Relaxed structures from a DFT study of an O vacancy near the interface of SiO2 on Si(001)

They can include metastable forms and reference structures, such as a clean host or a free molecule. Learned potentials proposed many of the starting structures, and made any amorphous part.

A reaction's end (H6O85Si166), relaxed in r2SCAN:
257
Lattice="12.1738 0 0 0 12.1738 0 -0.3008 0.1299 29.8115" pbc="T T T"
O 0.98 8.329 -0.003
O 5.98 6.071 0.102
Si 9.364 11.256 0.099
O 3.819 1.387 0.212
Si 2.475 8.956 0.395
Si 2.265 0.928 0.533
O 10.42 10.095 0.472
Si 4.489 5.557 0.636
Si 11.74 7.682 0.63
Si 7.12 10.567 0.623
Si 5.297 1.919 0.699
Si 11.913 3.912 0.733
Si 7.469 6.618 0.67
Si 9.565 3.286 0.892
O 9.878 0.309 1.006
Si 2.326 10.985 1.677
Si 3.525 7.344 1.822
Si 6.118 0.075 1.925
Si 1.118 2.433 1.949
Si 7.209 8.59 1.931
Si 10.911 9.436 1.917
Si 8.417 4.965 2.036
Si 12.106 5.872 1.984
Si 4.823 3.736 2.067
Si 9.662 1.394 2.217
Si 4.175 11.557 3.147
Si 5.33 8.006 3.243
Si 0.517 10.416 3.163
Si 2.922 3.138 3.316
Si 1.77 6.641 3.26
Si 9.045 9.09 3.33
Si 7.807 0.684 3.436
Si 11.582 1.779 3.449
Si 6.644 4.28 3.411
Si 10.251 5.552 3.39
Si 1.122 8.546 4.545
Si 3.545 1.216 4.564
Si 5.99 6.172 4.646
Si 4.749 9.798 4.632
Si 10.876 3.674 4.698
Si 2.364 4.914 4.725
Si 8.441 10.955 4.673
Si 12.123 12.106 4.725
Si 7.202 2.476 4.791
Si 9.65 7.339 4.764
Si 1.778 0.604 6.021
Si 5.329 1.826 6.026
Si 4.199 5.521 6.047
Si 11.52 7.964 6.025
Si 2.926 9.149 5.978
Si 6.591 10.36 6.016
Si 9.061 3.066 6.084
Si 0.521 4.3 6.052
Si 7.797 6.727 6.065
Si 10.259 11.55 6.052
Si 9.662 1.22 7.406
Si 1.141 2.447 7.376
Si 4.768 3.664 7.391
Si 8.421 4.893 7.422
Si 12.096 6.127 7.4
Si 3.559 7.345 7.388
Si 7.193 8.548 7.416
Si 10.873 9.748 7.425
Si 2.351 10.959 7.385
Si 5.978 12.184 7.385
Si 7.813 0.625 8.743
Si 11.49 1.847 8.749
Si 2.952 3.06 8.758
Si 6.589 4.26 8.769
Si 10.263 5.51 8.758
Si 1.747 6.711 8.762
Si 5.376 7.931 8.781
Si 9.032 9.131 8.775
Si 0.526 10.383 8.765
Si 4.163 11.563 8.756
Si -0.081 0.043 10.125
Si 3.552 1.224 10.117
Si 7.214 2.442 10.126
Si 10.887 3.678 10.116
Si 2.364 4.88 10.13
Si 5.968 6.08 10.144
Si 9.626 7.294 10.142
Si 1.117 8.537 10.104
Si 4.767 9.76 10.133
Si 8.42 10.979 10.107
Si 1.735 0.63 11.509
Si 5.379 1.831 11.477
Si 9.048 3.079 11.47
Si 0.557 4.252 11.489
Si 4.156 5.48 11.547
Si 7.799 6.667 11.511
Si 11.47 7.914 11.464
Si 2.934 9.124 11.468
Si 6.591 10.393 11.476
Si 10.249 11.604 11.453
Si 9.658 1.263 12.82
Si -0.04 6.088 12.813
Si 7.16 8.537 12.788
Si 10.829 9.757 12.776
Si 2.305 10.928 12.816
Si 1.173 2.454 12.915
Si 4.788 3.622 12.886
Si 8.425 4.844 12.912
Si 3.514 7.334 12.884
Si 5.99 12.214 12.868
Si 8.966 9.205 14.094
Si 7.835 0.741 14.207
Si 11.474 1.829 14.208
Si 10.339 5.482 14.161
Si 5.363 7.963 14.191
Si 0.473 10.271 14.156
Si 4.124 11.537 14.161
Si 3.022 3.004 14.328
Si 6.577 4.209 14.304
Si 1.71 6.686 14.282
Si 9.675 7.39 15.365
Si 5.96 6.139 15.518
Si 8.365 11.039 15.469
Si -0.127 12.105 15.478
Si 10.91 3.658 15.579
Si 2.466 4.895 15.646
Si 4.753 9.763 15.58
Si 3.575 1.089 15.659
Si 0.988 8.479 15.655
Si 7.173 2.405 15.805
Si 7.933 6.619 16.641
Si 1.764 0.079 16.849
Si 6.424 10.925 16.8
Si 10.269 11.344 16.795
Si 8.941 3.599 16.918
Si 0.619 4.264 16.913
Si 11.125 8.328 16.949
Si 2.806 9.32 16.851
Si 5.539 1.051 17.012
Si 4.288 5.562 17.047
O 8.405 5.139 17.177
O 10.704 9.855 17.338
O 2.313 10.794 17.348
O 0.113 5.639 17.617
H 4.771 4.336 17.753
O 7.848 7.678 17.881
H 10.018 12.224 17.967
O 1.039 3.295 18.157
O 3.071 8.413 18.204
O 6.878 10.193 18.214
O 1.272 0.72 18.265
O 9.405 3.243 18.45
O 10.941 7.581 18.402
Si 4.163 7.301 18.676
Si 7.041 8.701 18.829
Si 11.393 6.099 18.899
O 5.554 8.084 18.974
Si 1.595 2.08 19.059
Si 4.622 1.357 19.21
O 3.207 2.192 19.235
Si 9.873 4.371 19.559
O 4.359 12.029 19.809
O 5.62 2.174 20.195
O 0.222 6.244 20.158
O 3.755 6.717 20.16
O 7.858 8.826 20.216
O 8.578 4.917 20.367
O 0.818 2.026 20.475
O 10.834 3.536 20.545
H 2.142 11.073 20.611
O 6.147 5.769 20.76
O 7.998 1.403 20.99
H 2.388 7.813 20.989
O 10.611 0.948 21.094
O 8.834 11.129 21.145
Si 3.486 11.417 21.062
Si 11.563 2.266 21.194
Si 4.786 6.381 21.392
Si 6.611 2.066 21.469
Si 7.399 5.018 21.456
Si 8.15 9.717 21.54
Si 9.153 0.462 21.616
Si 0.466 6.918 21.601
O 1.645 8.016 21.569
O 4.2 10.107 21.687
O 6.924 3.563 21.99
O 11.286 7.661 22.061
O 3.42 0.39 22.205
O 5.141 7.733 22.19
O 4.103 5.264 22.329
O 6.73 9.914 22.28
O 0.779 5.693 22.617
O 9.151 9.009 22.573
Si 5.267 9.298 22.578
O 5.923 1.182 22.654
O 11.791 2.66 22.747
O 7.828 5.894 22.753
O 9.058 0.616 23.23
Si 4.391 1.187 23.213
O 3.915 2.724 23.18
O 9.983 4.582 23.228
Si 10.385 8.242 23.251
Si 3.915 4.27 23.59
Si 11.025 3.53 23.877
Si 8.972 5.668 23.877
Si 1.091 5.348 24.155
O 9.773 7.04 24.159
O 11.29 9.175 24.225
O 5.021 9.452 24.181
O 2.489 4.573 24.268
O 11.31 0.247 24.448
Si 9.866 0.959 24.579
O 4.285 0.488 24.681
O -0.056 4.353 24.739
O 5.074 4.524 24.7
O 10.134 2.54 24.791
O 1.724 12.021 24.945
O 1.144 6.712 25.003
O 4.821 7.069 25.121
O 8.364 5.119 25.261
Si 5.456 8.522 25.441
O 7.082 8.5 25.598
Si 0.244 12.178 25.587
Si 3.114 0.128 25.746
Si 11.194 9.404 25.836
O 9.062 0.439 25.86
Si 4.959 5.644 25.866
O 9.602 9.453 26.109
O -0.218 10.774 26.291
O 0.333 1.338 26.546
Si 1.13 7.401 26.463
O 2.277 8.543 26.489
O 11.878 8.162 26.637
Si 8.085 9.275 26.619
O 2.929 1.415 26.724
Si 7.746 5.091 26.746
O 3.331 11.025 26.713
O 3.683 5.277 26.766
O 6.285 5.779 26.769
O 7.457 10.759 26.811
O 4.835 8.991 26.867
O 7.445 3.572 27.189
Si 3.34 9.499 27.243
Si 8.285 12.104 27.162
Si 1.571 1.944 27.445
O 1.758 3.566 27.604
O 1.388 6.224 27.568
O 7.279 1.049 27.733
Si 2.479 5.025 27.802
O 8.745 5.883 27.752
O 8.177 8.479 28.022
O 9.328 11.742 28.346
Si 7.286 2.521 28.397
Si 8.746 7.158 28.788
O 3.028 9.398 28.833
O 1.28 1.226 28.872
H -0.158 4.278 29.135
O 5.896 2.603 29.241
H 6.026 10.478 29.195
O 8.565 2.798 29.341
O 3.156 5.171 29.27
O 10.276 7.426 29.319

A reaction's end (FH7O85Si166), relaxed in HSE06:
259
Lattice="12.1738 0 0 0 12.1738 0 -0.3008 0.1299 29.8115" pbc="T T T"
O 0.973 8.335 0.028
O 5.986 6.082 0.134
Si 9.364 11.272 0.121
O 3.83 1.384 0.243
Si 2.47 8.958 0.409
O 10.429 10.126 0.505
Si 2.277 0.934 0.559
Si 4.493 5.566 0.647
Si 11.728 7.697 0.649
Si 7.127 10.571 0.65
Si 5.309 1.926 0.708
Si 7.471 6.621 0.703
Si 11.912 3.917 0.765
Si 9.566 3.302 0.925
O 9.859 0.336 1.017
Si 2.331 10.987 1.692
Si 3.523 7.348 1.834
Si 6.122 0.083 1.941
Si 10.912 9.449 1.938
Si 1.121 2.437 1.97
Si 12.1 5.883 2
Si 7.21 8.595 1.954
Si 4.825 3.742 2.072
Si 8.417 4.974 2.069
Si 9.659 1.406 2.237
Si 0.524 10.42 3.177
Si 4.179 11.56 3.155
Si 2.926 3.143 3.325
Si 1.769 6.645 3.268
Si 5.327 8.01 3.253
Si 9.046 9.094 3.347
Si 6.64 4.282 3.425
Si 10.253 5.56 3.409
Si 7.807 0.688 3.453
Si 11.585 1.779 3.46
Si 3.546 1.218 4.566
Si 1.126 8.549 4.552
Si 4.75 9.802 4.638
Si 10.878 3.675 4.702
Si 2.365 4.918 4.729
Si 5.988 6.176 4.652
Si 8.441 10.958 4.683
Si 12.124 12.107 4.734
Si 7.2 2.479 4.802
Si 9.651 7.345 4.778
Si 1.78 0.607 6.02
Si 5.327 1.826 6.028
Si 4.198 5.523 6.049
Si 11.524 7.968 6.029
Si 2.927 9.151 5.98
Si 6.591 10.36 6.018
Si 9.063 3.068 6.085
Si 0.523 4.301 6.052
Si 7.795 6.729 6.067
Si 10.259 11.551 6.056
Si 9.661 1.222 7.402
Si 1.141 2.448 7.371
Si 4.766 3.664 7.387
Si 8.421 4.894 7.418
Si 12.097 6.127 7.395
Si 3.559 7.346 7.384
Si 7.192 8.549 7.414
Si 10.874 9.75 7.425
Si 2.35 10.961 7.381
Si 5.977 12.184 7.382
Si 7.811 0.625 8.733
Si 11.491 1.847 8.739
Si 2.951 3.059 8.749
Si 10.265 5.51 8.747
Si 4.161 11.563 8.748
Si 6.589 4.258 8.758
Si 1.748 6.711 8.753
Si 5.375 7.93 8.774
Si 9.032 9.131 8.767
Si 0.527 10.386 8.758
Si -0.082 0.045 10.113
Si 3.551 1.223 10.104
Si 7.211 2.441 10.113
Si 10.888 3.677 10.1
Si 2.363 4.878 10.116
Si 5.967 6.076 10.128
Si 9.627 7.292 10.127
Si 1.117 8.538 10.088
Si 4.764 9.758 10.118
Si 8.421 10.979 10.093
Si 9.049 3.075 11.447
Si 11.471 7.914 11.442
Si 2.933 9.12 11.45
Si 10.249 11.604 11.437
Si 1.734 0.63 11.492
Si 5.376 1.831 11.462
Si 0.556 4.247 11.47
Si 4.155 5.475 11.527
Si 7.799 6.66 11.488
Si 6.589 10.394 11.453
Si 9.66 1.264 12.799
Si -0.041 6.086 12.783
Si 7.159 8.534 12.752
Si 10.828 9.754 12.752
Si 2.302 10.925 12.791
Si 5.99 12.211 12.844
Si 1.173 2.451 12.896
Si 4.777 3.62 12.869
Si 8.423 4.836 12.883
Si 3.515 7.327 12.859
Si 10.338 5.477 14.121
Si 8.959 9.201 14.058
Si 0.473 10.266 14.129
Si 4.122 11.536 14.127
Si 7.833 0.739 14.179
Si 11.476 1.829 14.186
Si 1.711 6.675 14.248
Si 5.369 7.956 14.154
Si 3.013 3.005 14.316
Si 6.576 4.199 14.271
Si 9.668 7.382 15.317
Si 8.37 11.036 15.431
Si -0.126 12.099 15.45
Si 10.915 3.668 15.544
Si 5.969 6.132 15.476
Si 4.754 9.758 15.531
Si 3.57 1.079 15.629
Si 2.447 4.897 15.635
Si 0.995 8.466 15.612
Si 7.164 2.397 15.771
Si 7.939 6.603 16.608
Si 6.418 10.931 16.741
Si 2.816 9.298 16.804
Si 10.277 11.321 16.76
Si 1.769 12.227 16.818
Si 8.941 3.587 16.863
Si 0.605 4.259 16.92
Si 11.132 8.301 16.887
Si 5.529 1.039 16.982
Si 4.3 5.55 16.997
O 8.404 5.124 17.147
O 10.718 9.828 17.277
O 2.324 10.768 17.296
H 4.78 4.324 17.7
O 0.098 5.581 17.693
O 7.842 7.671 17.851
H 10.026 12.179 17.946
O 1.054 3.224 18.094
O 3.098 8.384 18.146
O 1.291 0.668 18.246
O 6.866 10.199 18.161
O 10.913 7.542 18.315
O 9.422 3.183 18.369
Si 4.188 7.28 18.626
Si 7.029 8.715 18.763
Si 11.306 6.08 18.92
Si 1.6 2.036 19.028
O 5.563 8.087 18.955
Si 4.612 1.315 19.197
O 3.208 2.164 19.209
Si 9.831 4.286 19.523
O 4.322 12.001 19.812
O 3.792 6.67 20.099
O 7.904 8.858 20.147
O 5.627 2.109 20.175
O 0.098 6.274 20.195
O 8.475 4.607 20.349
H 8.964 7.686 20.259
O 0.82 1.979 20.442
O 10.854 3.485 20.473
F 9.532 6.991 20.561
H 2.119 11.024 20.629
O 6.176 5.767 20.747
H 2.451 7.643 20.847
O 10.601 0.93 21.098
O 7.998 1.46 21.063
O 8.764 11.179 21.108
Si 3.458 11.397 21.073
Si 11.571 2.238 21.163
Si 4.797 6.351 21.356
O 1.759 7.945 21.445
Si 6.562 2.043 21.491
Si 7.367 4.929 21.456
Si 8.147 9.754 21.517
Si 9.142 0.482 21.634
Si 0.495 6.961 21.592
O 4.2 10.109 21.708
O 6.768 3.542 22.043
O 3.373 0.373 22.211
O 5.107 7.707 22.164
O 11.482 7.867 22.162
O 6.721 9.85 22.233
O 4.114 5.224 22.276
O 9.198 9.065 22.5
O 5.872 1.129 22.648
O 0.775 5.728 22.608
Si 5.252 9.263 22.569
O 11.8 2.652 22.709
O 7.836 5.812 22.731
O 9.077 0.568 23.25
Si 4.347 1.165 23.218
O 3.891 2.707 23.191
O 10.021 4.586 23.218
Si 10.412 8.314 23.247
Si 3.92 4.263 23.56
Si 11.051 3.519 23.849
Si 8.998 5.668 23.843
Si 1.098 5.361 24.134
O 9.768 7.067 24.061
O 2.508 4.612 24.235
O 5.048 9.422 24.172
O 11.204 9.258 24.297
O 11.316 0.243 24.495
Si 9.874 0.953 24.594
O 4.248 0.476 24.689
O -0.021 4.33 24.706
O 5.076 4.53 24.666
O 10.147 2.536 24.756
O 1.13 6.71 25.007
O 1.704 12.001 24.999
O 4.827 7.066 25.139
O 8.424 5.157 25.259
Si 5.46 8.517 25.455
O 7.08 8.518 25.643
Si 0.232 12.176 25.647
Si 3.1 0.123 25.776
O 9.06 0.458 25.878
Si 4.969 5.626 25.851
Si 11.169 9.421 25.907
O 9.593 9.437 26.232
O -0.244 10.789 26.368
Si 1.135 7.402 26.46
O 2.275 8.549 26.488
O 0.333 1.343 26.589
O 11.888 8.164 26.649
O 2.926 1.413 26.747
Si 7.779 5.106 26.733
O 6.303 5.755 26.736
Si 8.06 9.289 26.686
O 3.332 11.028 26.744
O 3.707 5.24 26.761
O 7.453 10.783 26.843
O 4.823 8.996 26.867
O 7.493 3.59 27.198
Si 8.289 12.125 27.184
Si 3.331 9.498 27.254
Si 1.577 1.951 27.474
O 1.769 3.57 27.628
O 1.418 6.226 27.558
O 7.295 1.078 27.749
Si 2.502 5.025 27.802
O 8.74 5.922 27.753
O 8.114 8.493 28.089
Si 7.303 2.55 28.411
O 9.323 11.757 28.37
Si 8.731 7.171 28.815
O 3.016 9.387 28.841
O 1.293 1.238 28.901
H -0.166 4.276 29.166
H 6.029 10.485 29.227
O 5.908 2.615 29.252
O 3.177 5.191 29.267
O 10.259 7.451 29.342
O 8.564 2.835 29.371

A reaction's end (FH7O85Si166), relaxed in HSE06:
259
Lattice="12.1738 0 0 0 12.1738 0 -0.3008 0.1299 29.8115" pbc="T T T"
O 0.963 8.337 0.033
O 5.978 6.087 0.13
Si 9.358 11.268 0.13
O 3.827 1.392 0.236
Si 2.461 8.955 0.414
O 10.423 10.123 0.512
Si 2.277 0.933 0.561
Si 5.311 1.932 0.692
Si 4.49 5.565 0.65
Si 7.465 6.624 0.695
Si 11.72 7.695 0.655
Si 7.119 10.574 0.65
Si 11.907 3.919 0.765
Si 9.562 3.304 0.923
O 9.852 0.335 1.02
Si 2.327 10.989 1.695
Si 3.515 7.347 1.837
Si 6.116 0.09 1.936
Si 10.906 9.448 1.946
Si 1.117 2.439 1.968
Si 12.094 5.883 2.004
Si 7.202 8.597 1.951
Si 4.826 3.741 2.071
Si 8.411 4.978 2.063
Si 9.652 1.41 2.237
Si 0.517 10.425 3.18
Si 4.174 11.569 3.156
Si 2.922 3.147 3.322
Si 1.76 6.65 3.272
Si 5.32 8.017 3.252
Si 9.034 9.102 3.349
Si 6.636 4.291 3.425
Si 10.243 5.566 3.407
Si 7.798 0.697 3.452
Si 11.579 1.785 3.459
Si 3.536 1.225 4.569
Si 1.118 8.556 4.554
Si 4.743 9.811 4.639
Si 10.865 3.682 4.699
Si 2.356 4.921 4.728
Si 5.981 6.186 4.651
Si 8.429 10.967 4.684
Si 12.113 12.113 4.736
Si 7.19 2.487 4.802
Si 9.641 7.352 4.776
Si 1.768 0.613 6.024
Si 5.315 1.838 6.03
Si 0.508 4.309 6.048
Si 4.189 5.535 6.044
Si 11.511 7.981 6.027
Si 2.919 9.162 5.981
Si 6.58 10.374 6.023
Si 9.052 3.078 6.085
Si 7.786 6.742 6.068
Si 10.245 11.563 6.06
Si 9.644 1.234 7.407
Si 1.12 2.457 7.368
Si 4.756 3.681 7.384
Si 8.41 4.906 7.417
Si 12.081 6.139 7.388
Si 3.548 7.355 7.381
Si 7.186 8.563 7.417
Si 10.861 9.761 7.427
Si 2.338 10.968 7.388
Si 5.963 12.199 7.387
Si 7.793 0.646 8.743
Si 11.471 1.859 8.745
Si 2.929 3.086 8.734
Si 10.252 5.525 8.746
Si 1.728 6.73 8.744
Si 6.579 4.273 8.758
Si 5.368 7.934 8.768
Si 9.023 9.15 8.777
Si 0.51 10.398 8.766
Si 4.148 11.575 8.754
Si -0.101 0.057 10.122
Si 3.526 1.254 10.084
Si 7.194 2.465 10.126
Si 10.87 3.695 10.102
Si 2.335 4.902 10.104
Si 5.962 6.088 10.132
Si 9.611 7.304 10.132
Si 1.094 8.545 10.095
Si 4.758 9.758 10.111
Si 8.41 11.004 10.102
Si 2.92 9.137 11.437
Si 6.583 10.385 11.45
Si 1.716 0.68 11.482
Si 5.336 1.857 11.45
Si 9.036 3.105 11.461
Si 0.534 4.276 11.471
Si 4.13 5.495 11.504
Si 7.793 6.669 11.504
Si 11.447 7.918 11.459
Si 10.231 11.631 11.46
Si 2.31 10.974 12.744
Si 9.662 1.31 12.823
Si -0.084 6.087 12.814
Si 3.502 7.341 12.84
Si 7.169 8.539 12.78
Si 10.797 9.76 12.761
Si 5.949 12.213 12.793
Si 1.146 2.495 12.908
Si 4.719 3.647 12.858
Si 8.413 4.854 12.919
Si 0.473 10.353 14.049
Si 7.782 0.733 14.099
Si 5.348 7.968 14.144
Si 8.969 9.171 14.126
Si 4.11 11.555 14.119
Si 11.464 1.928 14.242
Si 6.516 4.219 14.239
Si 10.318 5.482 14.215
Si 1.697 6.696 14.225
Si 2.968 3.047 14.345
Si 8.337 11.071 15.383
Si -0.123 12.159 15.407
Si 5.934 6.146 15.466
Si 9.691 7.368 15.465
Si 1.043 8.571 15.483
Si 4.753 9.773 15.52
Si 3.551 1.094 15.625
Si 7.057 2.357 15.656
Si 10.863 3.707 15.721
Si 2.385 4.948 15.678
Si 7.896 6.526 16.651
Si 6.43 10.907 16.733
Si 10.237 11.444 16.675
Si 11.274 8.483 16.826
Si 2.819 9.321 16.786
Si 1.757 12.239 16.795
Si 8.749 3.451 16.851
Si 5.511 1.012 16.973
Si 4.269 5.572 17.002
Si 0.591 4.355 17.091
O 8.198 4.984 17.117
O 10.666 9.945 17.162
O 2.31 10.783 17.289
H 4.737 4.325 17.676
H 9.996 0.126 17.865
O 7.809 7.548 17.918
O 0.225 5.624 18.039
O 1.133 3.25 18.149
O 3.041 8.377 18.116
O 6.922 10.125 18.102
O 1.274 0.685 18.218
O 8.872 2.822 18.369
O 11.571 8.002 18.35
H 10.172 4.828 18.495
Si 4.137 7.288 18.642
Si 7.016 8.655 18.777
O 5.506 8.117 18.916
Si 1.625 2.012 19.046
Si 4.657 1.286 19.211
Si -0.193 6.694 19.154
O 3.231 2.094 19.264
Si 9.547 3.896 19.411
O 4.404 11.957 19.823
F 10.729 6.272 20.026
O 3.782 6.666 20.106
O 5.674 2.069 20.198
O 0.957 6.948 20.237
O 7.819 8.802 20.166
O 10.722 3.219 20.262
O 0.813 1.918 20.439
O 8.453 4.586 20.367
H 2.193 10.991 20.624
O 6.13 5.707 20.749
O 10.626 0.768 21.138
O 8.052 1.449 21.117
Si 11.528 2.12 21.1
O 8.712 11.115 21.093
Si 3.537 11.363 21.075
Si 4.761 6.328 21.355
Si 6.599 2.015 21.523
Si 7.334 4.911 21.465
Si 8.145 9.66 21.492
Si 9.139 0.381 21.655
O 4.215 10.033 21.71
Si 0.837 7.187 21.836
H 2.443 8.77 21.869
O 6.78 3.517 22.084
O 11.59 7.901 22.106
O 3.431 0.319 22.225
O 5.145 7.656 22.185
O 4.079 5.2 22.287
O 6.764 9.786 22.314
O 2.087 8.041 22.38
O 9.262 8.989 22.422
O 11.741 2.665 22.601
O 0.845 5.763 22.604
Si 5.29 9.204 22.595
O 5.912 1.096 22.677
O 7.835 5.841 22.698
Si 4.384 1.135 23.238
O 3.914 2.67 23.184
O 9.967 4.549 23.159
Si 10.481 8.292 23.194
O 9.073 0.441 23.271
Si 3.912 4.227 23.561
Si 11.007 3.491 23.774
Si 9.002 5.669 23.803
O 9.856 7.024 23.989
Si 1.102 5.312 24.131
O 2.49 4.528 24.246
O 5.032 9.393 24.187
O 11.236 9.236 24.271
O 11.344 0.235 24.477
Si 9.882 0.905 24.581
O -0.057 4.293 24.628
O 4.269 0.456 24.71
O 10.12 2.497 24.683
O 5.064 4.504 24.67
O 1.121 6.638 25.037
O 1.721 11.986 24.997
O 4.825 7.041 25.149
O 8.429 5.191 25.235
Si 5.453 8.491 25.469
O 7.076 8.498 25.648
Si 0.245 12.158 25.639
Si 3.111 12.276 25.787
O 9.105 0.445 25.898
Si 4.963 5.6 25.854
Si 11.177 9.399 25.883
O 9.596 9.414 26.188
O -0.24 10.768 26.349
Si 1.131 7.37 26.47
O 2.273 8.517 26.491
O 0.34 1.322 26.586
O 11.886 8.142 26.635
Si 7.789 5.105 26.713
O 6.301 5.724 26.734
Si 8.068 9.281 26.669
O 3.331 11.002 26.748
O 2.931 1.391 26.759
O 3.699 5.223 26.765
O 7.467 10.778 26.824
O 4.819 8.969 26.883
O 7.527 3.581 27.174
Si 8.301 12.116 27.184
Si 3.325 9.471 27.259
Si 1.579 1.932 27.477
O 1.767 3.552 27.628
O 1.413 6.21 27.583
O 7.306 1.075 27.736
O 8.741 5.927 27.739
Si 2.499 5.007 27.812
O 8.132 8.501 28.081
Si 7.312 2.549 28.394
O 9.322 11.742 28.378
Si 8.731 7.171 28.807
O 3.006 9.372 28.845
O 1.287 1.224 28.904
O 5.912 2.614 29.23
H -0.171 4.282 29.166
H 6.028 10.491 29.222
O 3.177 5.173 29.274
O 10.256 7.445 29.344
O 8.563 2.837 29.366
